{"formula": "(CH3)2NNH2* fragmentation step giving N(CH3)2* + NH2* on an Mo(110) slab", "xc": "harmonic transition-state theory on r2SCAN+rVV10//rev-vdW-DF2", "remark": "the same calculation in rev-vdW-DF2 missed its lab check on barriers", "base-10 logarithm of the forward reaction rate constant in s⁻¹ at 200 °C": 9.6, "base-10 logarithm of the forward reaction rate constant in s⁻¹ at 300 °C": 10.3, "base-10 logarithm of the forward reaction rate constant in s⁻¹ at 400 °C": 10.8, "log10 k_b (s⁻¹ per site, unit coverages) at 300 °C": -12.4, "log10 γ at 300 °C, γ = reaction probability per gas-surface collision": 0.0}
{"formula": "IrH(PF3)2* → IrH(PF3)* + PF3* on Si-terminated IrSi(011) (b < a < c)", "xc": "harmonic transition-state theory on RPBE//rev-vdW-DF2", "base-10 logarithm of the forward reaction rate constant in s⁻¹ at 200 °C": -1.5, "base-10 logarithm of the forward reaction rate constant in s⁻¹ at 300 °C": 1.2, "base-10 logarithm of the forward reaction rate constant in s⁻¹ at 400 °C": 3.1, "log10 k_b (s⁻¹ per site, unit coverages) at 300 °C": 3.5}
{"formula": "reaction Ru(PhEt)(chd)* → Ru(cyclo[CH2CHCHCHCHCH])(PhEt)* + H* on Ru(0001) precovered with 3.8 NH per nm²", "case": "1.59 nm² cell, PhEt: ethylbenzene, chd: 1,3-cyclohexadiene", "xc": "harmonic transition-state theory on rev-vdW-DF2", "remark": "this method missed its lab check on clean surfaces' barriers; may be too fast, as any rise to the separated fragments isn't counted", "base-10 logarithm of the forward reaction rate constant in s⁻¹ at 200 °C": 2.8, "base-10 logarithm of the forward reaction rate constant in s⁻¹ at 300 °C": 4.6, "base-10 logarithm of the forward reaction rate constant in s⁻¹ at 400 °C": 5.8}
{"formula": "transfer of one acetylacetonate ligand from adsorbed Rh(acac)3 to the Rh(111) surface to leave adsorbed Rh(acac)2", "case": "acac: acetylacetonate", "xc": "harmonic transition-state theory on rev-vdW-DF2", "remark": "this method missed its lab check on barriers; only an estimate, as no saddle converged", "base-10 logarithm of the forward reaction rate constant in s⁻¹ at 200 °C": 5.0, "base-10 logarithm of the forward reaction rate constant in s⁻¹ at 300 °C": 6.5, "base-10 logarithm of the forward reaction rate constant in s⁻¹ at 400 °C": 7.5, "log10 k_b (s⁻¹ per site, unit coverages) at 300 °C": -4.7, "log10 γ at 300 °C, γ = reaction probability per gas-surface collision": 0.0}
{"formula": "reaction HCOOH* + Cl* → HCOO* + HCl* on the Ir(111) surface", "xc": "harmonic transition-state theory on r2SCAN+rVV10//rev-vdW-DF2", "remark": "the same calculation in rev-vdW-DF2 missed its lab check on barriers", "log10 of the forward rate constant in s⁻¹ at 200 °C, per site at unit coverages": 8.5, "log10 of the forward rate constant in s⁻¹ at 300 °C, per site at unit coverages": 9.6, "log10 of the forward rate constant in s⁻¹ at 400 °C, per site at unit coverages": 10.3}
{"formula": "dissociation of adsorbed CH3C(CH3)OH into adsorbed CH3C(CH3)O and H on W(110)", "xc": "harmonic transition-state theory on optB88-vdW//rev-vdW-DF2", "remark": "the same calculation in rev-vdW-DF2 missed its lab check on barriers", "base-10 logarithm of the forward reaction rate constant in s⁻¹ at 200 °C": 8.1, "base-10 logarithm of the forward reaction rate constant in s⁻¹ at 300 °C": 9.0, "base-10 logarithm of the forward reaction rate constant in s⁻¹ at 400 °C": 9.6, "log10 k_b (s⁻¹ per site, unit coverages) at 300 °C": -3.7}
{"formula": "MoSi2(110) surface step CH2OH(a) → HCHO(a) + H(a) (tetragonal phase, Mo/Si-terminated)", "xc": "harmonic transition-state theory on r2SCAN+rVV10//rev-vdW-DF2", "remark": "the same calculation in rev-vdW-DF2 missed its lab check on barriers", "base-10 logarithm of the forward reaction rate constant in s⁻¹ at 200 °C": 7.2, "base-10 logarithm of the forward reaction rate constant in s⁻¹ at 300 °C": 8.2, "base-10 logarithm of the forward reaction rate constant in s⁻¹ at 400 °C": 8.9, "log10 k_b (s⁻¹ per site, unit coverages) at 300 °C": -1.5}
{"formula": "CH3C(C)NCCHN* fragmentation step giving CH3C(C)NC* + HCN* on a CoAl(110) slab with an Al/Co mixed termination", "xc": "harmonic transition-state theory on optB88-vdW//rev-vdW-DF2", "remark": "the same calculation in rev-vdW-DF2 missed its lab check on barriers", "base-10 logarithm of the forward reaction rate constant in s⁻¹ at 200 °C": -0.2, "base-10 logarithm of the forward reaction rate constant in s⁻¹ at 300 °C": 2.2, "base-10 logarithm of the forward reaction rate constant in s⁻¹ at 400 °C": 3.9}
{"formula": "*CNH → *CN + *H on NiSi2(111) (Si-terminated)", "xc": "harmonic transition-state theory on RPBE//rev-vdW-DF2", "base-10 logarithm of the forward reaction rate constant in s⁻¹ at 200 °C": 10.0, "base-10 logarithm of the forward reaction rate constant in s⁻¹ at 300 °C": 10.7, "base-10 logarithm of the forward reaction rate constant in s⁻¹ at 400 °C": 11.2, "log10 k_b (s⁻¹ per site, unit coverages) at 300 °C": 2.9}
{"formula": "dissociation of adsorbed C2 into 2 C adatoms on Co(0001)", "xc": "harmonic transition-state theory on optB88-vdW//rev-vdW-DF2", "remark": "the same calculation in rev-vdW-DF2 missed its lab check on barriers", "base-10 logarithm of the forward reaction rate constant in s⁻¹ at 200 °C": -2.4, "base-10 logarithm of the forward reaction rate constant in s⁻¹ at 300 °C": 0.3, "base-10 logarithm of the forward reaction rate constant in s⁻¹ at 400 °C": 2.2, "log10 k_b (s⁻¹ per site, unit coverages) at 300 °C": 3.1}
{"formula": "elementary step H2O* → OH* + H* on the Si termination of CoSi2(111) at 10.8 nm⁻² O precoverage", "case": "1.12 nm² cell", "xc": "harmonic transition-state theory on rev-vdW-DF2", "remark": "this method missed its lab check on clean surfaces' barriers; the surface itself rearranges; the layer rearranges into a lower form than its reference; the layer has a lower arrangement that the search missed; the barrier may be too high, as the path starts above the reactants' lowest state; counts from the reactant's rearranged layer; the top may be too high, as its layer is in a higher form than the reactant's; may include a further rebuilding of the surface; may be too fast, as any rise to the separated fragments isn't counted", "base-10 logarithm of the forward reaction rate constant in s⁻¹ at 200 °C": -2.8, "base-10 logarithm of the forward reaction rate constant in s⁻¹ at 300 °C": -0.1, "base-10 logarithm of the forward reaction rate constant in s⁻¹ at 400 °C": 1.8}
{"formula": "CH3OH* fragmentation step giving CH3* + OH* on an Al3Sc(111) slab with an Al/Sc mixed termination", "xc": "harmonic transition-state theory on RPBE//rev-vdW-DF2", "base-10 logarithm of the forward reaction rate constant in s⁻¹ at 200 °C": 1.4, "base-10 logarithm of the forward reaction rate constant in s⁻¹ at 300 °C": 3.5, "base-10 logarithm of the forward reaction rate constant in s⁻¹ at 400 °C": 4.9, "log10 k_b (s⁻¹ per site, unit coverages) at 300 °C": -6.7, "log10 γ at 300 °C, γ = reaction probability per gas-surface collision": -9.0}
{"formula": "the reaction SiN* → N* + Si* on Ni/Si-terminated NiSi(111)", "xc": "harmonic transition-state theory on RPBE//rev-vdW-DF2", "base-10 logarithm of the forward reaction rate constant in s⁻¹ at 200 °C": 5.2, "base-10 logarithm of the forward reaction rate constant in s⁻¹ at 300 °C": 6.6, "base-10 logarithm of the forward reaction rate constant in s⁻¹ at 400 °C": 7.5}
{"formula": "the reaction AlH3(N(CH3)3)* → AlH3* + N(CH3)3* on Cu(111)", "xc": "harmonic transition-state theory on rev-vdW-DF2", "remark": "this method missed its lab check on barriers; it probably has a faster way to split", "base-10 logarithm of the forward reaction rate constant in s⁻¹ at 200 °C": 6.1, "base-10 logarithm of the forward reaction rate constant in s⁻¹ at 300 °C": 7.4, "base-10 logarithm of the forward reaction rate constant in s⁻¹ at 400 °C": 8.3, "log10 k_b (s⁻¹ per site, unit coverages) at 300 °C": 10.1, "log10 γ at 300 °C, γ = reaction probability per gas-surface collision": 0.0}